Task: estimate the r²SCAN on r²SCAN+rVV10 geometries result for a surface Mo atom (bonded to O and 10 Mo, and to N and C of the adsorbate; 1.1 Å below the adsorbate-free surface's top heavy atom) beside reacted imidazole (split into C3H3N2 (on Mo) and H (on Mo)) on Mo(110), with half a layer of O in threefold hollows (2×1) (coverage 0.89 per nm²) (remark: other products may be lower).
Answer: Bader charge of Mo (ground state) 0.57 e and Bader charge of Mo (with the core hole, counting its charge) 0.13 e